DFT results

crystal; space group; theory; result; experiment
K3NaCr2Br9; P-3m1; r2SCAN+U+rVV10; "hole mass (in the ab plane) 1.9 m_e; hole mass (along c) 2.8 m_e"; -
TeAt3; C2/m; r2SCAN+rVV10; "hole mass (at 3° from the normal to the bc plane) 0.30 m_e; hole mass (along b) 1.1 m_e; hole mass (at 3° from c) 2.8 m_e"; -
KPbSb; P63mc; r2SCAN+rVV10; "hole mass (in the ab plane) 0.43 m_e; hole mass (along c) 0.26 m_e"; -
C11H11F5O3S; P-1; r2SCAN+rVV10; "hole mass (at 2° from c) 2.8 m_e; hole mass (at 3° from the normal to the bc plane) 13 m_e"; -
Sr3BiP; Pnma; r2SCAN+rVV10; "hole mass (along b) 0.62 m_e; hole mass (along a) 1.2 m_e; hole mass (along c) 2.0 m_e"; -
SrMnF4; Cmc21; r2SCAN+U; hole mass (along a) 6.2 m_e; -
cobalt metaphosphate; C2/c; r2SCAN+U; "hole mass (at 11° from c) 39 m_e; hole mass (along b) 49 m_e"; -
sodium cobalt phosphate; Pnma; r2SCAN+U; "hole mass (along b) 4.2 m_e; hole mass (along c) 5.0 m_e; hole mass (along a) 22 m_e"; -
MgRuTaO6; P42nm; r²SCAN; "hole mass (in the ab plane) 3.0 m_e; hole mass (along c) 4.3 m_e"; -
Tl2Cu3PdF12; C2; r²SCAN; hole mass (along c) 2.0 m_e; -
CsLiS; P4/nmm; r2SCAN+rVV10; "hole mass (in the ab plane) 1.2 m_e; hole mass (along c) 10 m_e"; -
NaSrMg2F7; Imma; r²SCAN; "hole mass (along b) 11 m_e; hole mass (along c) 19 m_e; hole mass (along a) 31 m_e"; -
LiInNb3Cl9; P-1; r²SCAN; "hole mass (at 3° from [101]) 1.4 m_e; hole mass (at 10° from [011]) 2.0 m_e; hole mass (at 11° from [110]) 3.2 m_e"; -
Ba2RhRuO6; C2/m; r²SCAN; "hole mass (at 7° from the normal to the ab plane) 1.1 m_e; hole mass (along b) 2.0 m_e; hole mass (at 7° from a) 2.5 m_e"; -
germanium; P42/mnm; r²SCAN; "hole mass (in the ab plane) 0.59 m_e; hole mass (along c) 0.41 m_e"; "Ge (Fd-3m): hole mass = 0.28 m_e (298 K); Ge (diamond, Fd-3m): hole mass = 0.37 m_e (300 K)"
HfTa(PO4)3; R3c; r²SCAN; "hole mass (in the ab plane) 6.7 m_e; hole mass (along c) 6.0 m_e"; -